Computed values

GGA-PBEsol predicts that tetragonal Nb4Ir4Ga2BiSb in I-4 (remark: without LO-TO splitting) has a highest Γ-point phonon frequency of 254 1/cm.

GGA-PBEsol predicts that KBa2BiO5 in Immm has a wavenumber of the lowest-lying optical phonon at the Brillouin zone centre (negative if imaginary) of -30.90 1/cm, a mean high-frequency relative permittivity of 4.337 and a directionally averaged long-wavelength refractive index of 2.083.

r²SCAN+D3(BJ) gives trigonal In2SnGeTe6 in P31m a V/N of 33.2 A^3/atom.

r2SCAN meta-GGA predicts that hexagonal AuB3 in P-6m2 (at the lattice parameters of IrB3) has a ρλ along the c-axis of 24.68 10⁻¹⁶ Ω m².

DFT-LDA predicts that Ni6Zn2N in Fm-3m has an average DOS within approximately ±0.2 eV of the Fermi level of 0.664 states/eV per atom.

BEEF-vdW predicts that cubic Cs2AgGaCl6 in Fm-3m has a V/N of 29.4 A^3/atom.

AM05 gives Cd5SSe3Te in Imm2 (remark: doubtful: it includes the strain energy of another functional's geometry) a formation energy from the elements of -0.52 eV/atom.

rVV10 predicts that trigonal HfZr2S2Se4 in P3m1 (at p = 3 GPa) has a wavenumber of the lowest-lying optical phonon at the Brillouin zone centre (negative if imaginary) of 28.89 1/cm.

rev-vdW-DF2 gives BaAu2GaGe in I-4m2 an average DOS within approximately ±0.2 eV of the Fermi level of 0.475 states/eV per atom, a shear modulus (VRH average) of 23.99 GPa, a Young's modulus (Voigt–Reuss–Hill average) of 64.07 GPa, an elastic modulus C11 of 104.7 GPa, an elastic modulus C12 of 36.89 GPa and an elastic modulus C13 of 54.82 GPa.

GGA-PBEsol gives cubic FrCsTiCl6 in F-43m a wavenumber of the lowest-lying optical phonon at the Brillouin zone centre (negative if imaginary) of 43.32 1/cm, a mean high-frequency relative permittivity of 3.302, a directionally averaged long-wavelength refractive index of 1.817 and a birefringence (ne − no) of 0.000.

r2SCAN meta-GGA gives tetragonal MgZn2SSe2 in I-4m2 a hole effective mass (harmonic mean over directions) of 0.410 m_e.

r²SCAN+SOC predicts that hexagonal TiPdAs in P-62m has an average DOS within approximately ±0.2 eV of the Fermi level of 0.508 states/eV per atom, a maximum site-projected spin moment of 0.603 μB and a highest atom-resolved orbital moment mL in absolute value of 0.001 μB.

r2SCAN meta-GGA gives rhombohedral LiNiTe2 in R-3m an electron-phonon resistivity at 300 K of 48.0 μΩ cm.

PET-OMat-S (machine-learned potential) gives tetragonal YMn2Pb2 in I4/mmm (remark: not the ground state) a shear modulus (VRH average) of 22.41 GPa, a Young's modulus (Voigt–Reuss–Hill average) of 58.08 GPa, an elastic modulus C11 of 66.86 GPa, an elastic modulus C12 of 43.50 GPa, an elastic modulus C13 of 30.62 GPa and an elastic modulus C33 of 84.26 GPa.

r2SCAN meta-GGA gives Ga4BP4Sb in R3m a V/N of 20.1 A^3/atom.

r2SCAN meta-GGA predicts that orthorhombic V9Ti2Re in Cmmm has a longitudinal sound velocity vl (polycrystalline) of 5.663 km/s, a transverse sound velocity vt of the polycrystalline aggregate of 2.209 km/s and a Debye characteristic temperature from elastic data of 310.1 K.

r2SCAN meta-GGA gives hexagonal HfZrCTe in P-6m2 an e-ph resistivity at 300 K (I ∥ ab) of 15.44 μΩ cm, a phonon resistivity ρph parallel to c at T = 300 K of 23.52 μΩ cm, a λe-ph of 0.178 and a conduction-electron mean free path at 300 K of 17.27 nm.

MACE-MPA-0 (machine-learned potential) gives triclinic CaZrSiGeO7 in P1 a bulk modulus B0 of 128 GPa.

HSE06 hybrid DFT predicts that monoclinic Cd3BiBr2Cl in Pm has a theoretical Eg^dir of 0.710 eV.

GGA-PBEsol predicts that monoclinic NaInAs2O7 in C2 has an effective mass of electrons of 0.34 m_e.

MS-B86bl gives YScSe2 in P4/mmm a theoretical band gap Eg of 0.00 eV.

HSE06 hybrid DFT gives Li2MgZnSb2 in P-4m2 a wavenumber of the lowest-lying optical phonon at the Brillouin zone centre (negative if imaginary) of 69.51 1/cm.

HSE06 hybrid DFT predicts that tetragonal RuGe2 in I4/mcm has an average DOS within approximately ±0.4 eV of the Fermi level of 0.377 states/eV per atom, a shear modulus (VRH average) of 86.17 GPa, a Young's modulus (Voigt–Reuss–Hill average) of 222.9 GPa, an elastic modulus C11 of 307.7 GPa, an elastic modulus C12 of 125.6 GPa and an elastic modulus C13 of 106.0 GPa.

GGA-PBEsol gives monoclinic K2RbSc3Te6 in Cm a V/N of 32.0 A^3/atom.